{"formula": "NdZnTl", "sg": "P63/mmc", "xc": "DFT-r2SCAN", "Nd 5d partial density of states at the Fermi level per eV per Nd atom": 0.88, "Zn 3d partial density of states at the Fermi level per eV per Zn atom": 0.010, "Tl 6s partial density of states at the Fermi level per eV per Tl atom": 0.005, "Tl 6p partial density of states at the Fermi level per eV per Tl atom": 0.22}
{"formula": "Pt₃Bi₅Te", "sg": "P2/m", "xc": "r2SCAN+rVV10", "per-atom electron population of the occupied Te(5s) states": 1.8, "centroid of the occupied Te 5s PDOS (E_F = 0) [eV]": -12.17, "per-atom electron population of the occupied Te(5p) states": 4.1, "centroid of the occupied Te 5p PDOS (E_F = 0) [eV]": -4.01}